Calculated properties

According to LC-ωPBE-D3(BJ)/SMD//B3LYP-D4 with no outer waters, the aqueous ligand substitution [AsO₂(H₃SiO₄)(OH)]⁻ + H₄SiO₄ → [AsO₂(H₃SiO₄)₂]⁻ + H₂O (ligand, in any protonation state: silicate) (remark: not checked against measurements, and ωB97M-V/SMD's mean absolute error on binding constants is 9.3 log units) has a log K at 25 °C of -0.6.
At the ωB97M-V/SMD//B3LYP-D4 with no outer waters and a literature proton hydration energy level, ligand substitution in aqueous medium ([Sn(SO₄)(OH)₂(H₂O)₃] + H⁺ + HSO₄⁻ ⇄ [Sn(HSO₄)(SO₄)(OH)(H₂O)₃] + H₂O) (ligand, in any protonation state: sulfate) (remark: not checked against measurements, and ωB97M-V/SMD's mean absolute error on binding constants is 9.3 log units) shows a log K at 25 °C of -4.8 and a ΔG° of reaction at 25 °C of 27.5 kJ/mol.
At the ωB97M-V/SMD//B3LYP-D4 with no outer waters level, the aqueous equilibrium [Ge(H3SiO4)(OH)4]⁻ + H4SiO4 ⇌ [Ge(H3SiO4)2(OH)3]⁻ + H2O (ligand, in any protonation state: silicate) (remark: not checked against measurements, and ωB97M-V/SMD's mean absolute error on binding constants is 9.3 log units) shows a log K at 25 °C of 0.8 and a ΔG° of reaction at 25 °C of -4.6 kJ/mol.
At the ωB97M-V/SMD//B3LYP-D4 with 12 explicit outer waters plus a DLPNO-CCSD(T) correction found without them level, the aqueous reaction [Ta(HPO₄)(OH)₄(H₂O)]⁻ + H₃PO₄ → [Ta(HPO₄)(H₂PO₄)(OH)₃]⁻ + 2 H₂O (ligand, in any protonation state: phosphate) (remark: not checked against measurements, and ωB97M-V/SMD's mean absolute error on binding constants is 2.5 log units) shows a log K at 25 °C of 5.7.
At the ωB97M-V/C-PCM//B3LYP-D4 with no outer waters level, the aqueous equilibrium [Ge(C2H4NO2)(OH)5]²⁻ + C2H5NO2 ⇌ [Ge(C2H4NO2)2(OH)4]²⁻ + H2O (ligand, in any protonation state: glycinate) (remark: not checked against measurements, and ωB97M-V/SMD's mean absolute error on binding constants is 9.3 log units) shows a log K at 25 °C of 5.0.
According to ωB97M-V/SMD//B3LYP-D4 with 12 explicit outer waters, the formation of [WO₂(C₂H₂O₃)(OH)(H₂O)]⁻ from [WO₃(OH)]⁻ and C₂H₄O₃ in water (ligand, in any protonation state: glycolate) (remark: not checked against measurements, and ωB97M-V/SMD's mean absolute error on binding constants is 2.5 log units) has a log K at 25 °C of 7.8 and a ΔG° of reaction at 25 °C of -44.3 kJ/mol.
According to r2SCAN-D4/SMD//B3LYP-D4 with no outer waters, [RuO(OH)₄](aq) + C₂H₄O₂(aq) = [RuO₂(C₂H₃O₂)(OH)(H₂O)](aq) + H₂O (ligand, in any protonation state: acetate) (remark: not checked against measurements, and ωB97M-V/SMD's mean absolute error on binding constants is 9.3 log units) has a log K at 25 °C of -3.0.
According to ωB97M-V/SMD//B3LYP-D4 with 12 explicit outer waters, [Ge(C₂H₃O₂)(OH)₅]²⁻ + C₂H₄O₂ ⇌ [Ge(C₂H₃O₂)₂(OH)₄]²⁻ + H₂O in water (ligand, in any protonation state: acetate) (remark: not checked against measurements, and ωB97M-V/SMD's mean absolute error on binding constants is 2.5 log units) has a log K at 25 °C of 2.0 and a ΔG° of reaction at 25 °C of -11.3 kJ/mol.
At the PBE0-D3(BJ)/SMD//B3LYP-D4 with 12 explicit outer waters level, the ligand exchange [Zr(OH)₄(H₂O)₂] + C₄H₇NO₄ → [Zr(C₄H₅NO₄)(OH)₂(H₂O)₂] + 2 H₂O in water (ligand, in any protonation state: L-aspartate) (remark: not checked against measurements, and ωB97M-V/SMD's mean absolute error on binding constants is 2.5 log units) shows a log K at 25 °C of 7.1.
At the PBE0-D3(BJ)/SMD//B3LYP-D4 with 12 explicit outer waters level, the ligand exchange [TaO(OH)₃(H₂O)₂] + C₆H₉N₃O₂ → [TaO(C₆H₈N₃O₂)(OH)₂] + 3 H₂O in water (ligand, in any protonation state: L-histidinate) (remark: not checked against measurements, and ωB97M-V/SMD's mean absolute error on binding constants is 2.5 log units) shows a log K at 25 °C of 2.2.
According to r2SCAN-D4/SMD//B3LYP-D4 with 12 explicit outer waters, [TiO(C₆H₄O₂)(OH)₂]²⁻ + C₆H₆O₂ ⇌ [Ti(C₆H₄O₂)₂(OH)₂]²⁻ + H₂O in water (ligand, in any protonation state: catecholate) (remark: not checked against measurements, and ωB97M-V/SMD's mean absolute error on binding constants is 2.5 log units) has a log K at 25 °C of 11.5.
According to ωB97M-V/SMD//B3LYP-D4 with 12 explicit outer waters plus a DLPNO-CCSD(T) correction found without them, [Hf(OH)₆]²⁻ + C₂H₆O₂ ⇌ [Hf(C₂H₅O₂)(OH)₅]²⁻ + H₂O in water (ligand, in any protonation state: ethylene glycol) (remark: not checked against measurements, and ωB97M-V/SMD's mean absolute error on binding constants is 2.5 log units; a structure keeps a stray imaginary mode) has a log K at 25 °C of 1.2.
At the PBE0-D3(BJ)/SMD//B3LYP-D4 with no outer waters level, the complexation reaction [Ge(H₂SiO₄)(OH)₄]²⁻ + H₄SiO₄ = [Ge(H₃SiO₄)₂(OH)₄]²⁻ in water (ligand, in any protonation state: silicate) (remark: not checked against measurements, and ωB97M-V/SMD's mean absolute error on binding constants is 9.3 log units) shows a log K at 25 °C of 4.3.